Calculated properties

BaTaO3 (space group Pm-3m) / PET-OMat-S (machine-learned potential) / volume 14 Å³/atom
O6PbSrTi2 (space group I4mm), -1.5% strain applied along the [001] axis / HSE03 / computed smallest direct gap 3.213 eV
ordered CdS0.5Se0.5 (space group P3m1), -1.5% strain applied along the [0001] axis / HSE06@PBE / computed smallest direct gap 1.531 eV
CCa2Na4S2 (space group P4/mmm) / LDA / computed band gap 0.0 eV
BaSrHf2O6 (space group Fm-3m) / PBEsol / volume 14 Å³/atom
GeSc2SeTe3, sheet / PBE (remark: doubtful) / work function 4.8 eV
In3AlSb4 (space group Pmm2), -1.5% biaxial strain in the (100) plane / PBEsol / lattice constant a 4.586 Å / lattice constant b 8.933 Å / lattice constant c 6.290 Å / density 5.532 g/cm³ / mean distance to the nearest neighbour 2.716 Å / shortest distance from In to its first shell of neighbours 2.775 Å
AlN (space group F-43m), +2.4% uniaxial strain along [111] / PBEsol / computed band gap 3.1 eV; vs experiment: unstrained AlN (zinc blende, F-43m): band gap = 5.34 eV (indirect)
ordered Ag2Se0.5Te0.5 (space group Pc), pressurized to 0.5 GPa / r2SCAN / lattice constant a 7.808 Å / lattice constant b 4.428 Å / lattice constant c 8.939 Å / density 8.168 g/cm³ / mean distance to the nearest neighbour 2.759 Å / shortest distance from Te to its first shell of neighbours 2.770 Å
ordered HfPtSe1.5S2.5, isolated sheet, +0.75% equibiaxial in-plane strain / PBEsol / electron affinity 4.8 eV
ordered TaW0.5Mo0.5S4 (space group Cm) / r2SCAN+D3(BJ) / volume 19 Å³/atom
ilmenite-type O3TiZn (space group R-3) / LDA (remark: doubtful) / mean electron effective mass 3.55 m_e
BiNO2Sr (space group I4/mcm) / PBE / volume 16 Å³/atom
chalcopyrite CuGaSe2 (space group I-42d), -1.6% biaxial strain in the (001) plane / LDA (remark: without LO-TO splitting) / highest zone-center phonon frequency 260 cm-1; vs experiment: unstrained CuGaSe2 (chalcopyrite, I-42d): highest zone-centre phonon = 273 cm⁻¹ (single crystal, E mode, Raman)
Ge4S2SeTe (space group Pm) / LDA / hole mass (harmonic mean over directions) 0.384 m_e
ordered AlP0.25As0.5Sb0.25 (space group Pmm2) / PBEsol / lowest optical phonon at the zone centre (negative if imaginary) 64.72 cm⁻¹
CGe3PbSi3 (space group R3m), lattice parameters set to SnSi3CGe3 values / GFN1-xTB (tight binding) / density of states within about 0.2 eV of the Fermi level 0.214 states/eV per atom
Nb3Mo3CoAg (space group R3), +0.75% biaxial strain in the (0001) plane / PBE / lattice constant a 7.203 Å / lattice constant c 8.709 Å / density 9.337 g/cm³ / mean distance to the nearest neighbour 2.552 Å / shortest distance from Ag to its first shell of neighbours 2.840 Å / longest distance from Ag to its first shell of neighbours 2.869 Å
O3PbZr (space group Amm2), (010) plane strained biaxially by +1.6%, remaining dimensions unchanged / PET-OMat-S (machine-learned potential) / energy relative to the unstrained cell 6.055 meV/atom / mean in-plane stress, positive in tension 3.794 GPa
ordered NaCl0.8Br0.2 (space group R-3m), under biaxial strain of -1.2% in the (11-20) plane / PET-OMat-S (machine-learned potential) / volume 24 Å³/atom
TaNbO5 (space group Pm) / rev-vdW-DF2 (remark: doubtful) / hole mass (harmonic mean over directions) 2.081 m_e
Cs2Cr2Al2O7 (space group Imm2) / PBE+U / formation energy -2.3 eV/atom
ordered Sc0.5In0.5N (space group R-3m), under biaxial strain of +3.6% in the (0001) plane / PET-OMat-S (machine-learned potential) / energy relative to the unstrained cell 37.73 meV/atom / mean in-plane stress, positive in tension 12.88 GPa
HfNbTi2O8 (space group Cmm2), +4.5% shear strain between [100] and [001] / PBEsol / net magnetic moment 0.1 μB/atom